DFT results

Task: estimate the r²SCAN result for the (101) surface of GdRhSi [Pnma] (ending in Gd2Si over Rh).
Answer: outer atoms move out from slab middle (Gd) 0.00 Å and outer atoms move out from slab middle (Si) -0.12 Å

Q: What does r²SCAN+rVV10 give for a (001) slab of barium aluminum sulfide (Ba$_{3}$Al$_{2}$S$_{6}$) [C2/c] (terminated by Ba over S)?
A: The outer atoms move out from slab middle (Ba) is -0.72 Å.